Calculations on Pd$_\text{Cu}$ in CuGa$_{2}$V (space group P4/mmm, No. 123) (1-in-8 replacement) with HSE06 yield a substitution energy of -0.7 eV. With LDA, we obtain for As$_\text{Si}$ in Co$_{4}$Mn$_{3}$Si (space group I4/mmm, No. 139) (1-in-4 replacement) (remark: doubtful: it includes the strain energy of another functional's geometry) a substitution energy of 1.2 eV. Calculations on Sr$_\text{Pb}$ in beta-O$_{2}$Pb (1-in-8 replacement) with HSE06 (remark: doubtful: it includes the strain energy of another functional's geometry) yield a substitution energy of 0.4 eV. With r2SCAN+D3(BJ), we obtain for Hf$_\text{Y}$ in CaO$_{4}$Y$_{2}$ (space group Cmcm, No. 63) (1-in-8 replacement) a substitution energy of 1.2 eV. Calculations on Cd$_\text{Ag}$ (site 1 of 3) in Ag$_{2}$Cu (space group P-3m1, No. 164) (1-in-24 replacement) with r2SCAN yield a substitution energy of -0.2 eV. With PET-OMAD-S (machine-learned potential), we obtain for Y$_\text{La}$ (4-fold site) in La$_{5}$Ru$_{2}$Sn (space group Fmmm, No. 69) (1-in-20 replacement) a substitution energy of 0.1 eV. Calculations on Ca$_\text{Sn}$ in α-PbO2-type O$_{2}$Sn (1-in-8 replacement) with r2SCAN yield a substitution energy of 2.0 eV. With MACE-MPA-0 (machine-learned potential), we obtain for In$_\text{Cd}$ in CdMgSe$_{2}$ (space group Pmc2$_{1}$, No. 26) (1-in-8 replacement) a substitution energy of 0.7 eV. With PBEsol, we obtain for Hg$_\text{Zn}$ in Mg$_{4}$Sr$_{5}$Zn (space group P4/mmm, No. 123) (1-in-4 replacement) a substitution energy of -0.9 eV. Calculations on P substituting for S (site 2 of 3) in Pb2STe (space group P1) (1 in 6) with LDA (remark: doubtful: it includes the strain energy of another functional's geometry) yield a substitution energy of 1.9 eV. Calculations on Sn$_\text{Al}$ (site 1 of 5) in Al$_{5}$Ru$_{8}$Ti$_{3}$ (space group I4mm, No. 107) (1-in-10 replacement) with PBEsol yield a substitution energy of 0.8 eV. Calculations on In$_\text{Sn}$ (next to 2 Ge and 2 Sn) in Ge$_{3}$Sn$_{2}$ (space group C2, No. 5) (1-in-12 replacement) with HSE06 yield a substitution energy of 0.5 eV.